We ran PBEsol on the band of the rock of PH2 bonded to Ge (one mode per cell) at the reacting site after the step PH3(g) → PH2* + H* (at the two atoms of one dimer (bare Ge and bare Ge)) on pristine Si(001)(2×1) (2.4 nm² cell) (remark: not checked against measurements; the product may have lower forms) and found that its infrared intensity (per cell, field normal to the surface) is 2.2 km/mol. We ran r2SCAN+rVV10 on the band of the antisymmetric Si-C stretch of CH3 bonded to Si (mixed with the rock of CH3 bonded to Si; skeletal bend at Si bonded to two C, N and O; one mode per cell) at the reacting site before the step O-H* + O-SiMe2(NMe2)* → (O)2SiMe2* + HNMe2 (earlier: SiMe2(NMe2)2 binds at O-H and loses NMe2 as HNMe2) on OH-terminated amorphous SiO₂ (4.1 OH nm⁻²) (1.5 nm² cell) (remark: not checked against measurements; one small patch, and a learned potential made the glass) and found that its infrared intensity (per cell, field normal to the surface) is 0.0 km/mol.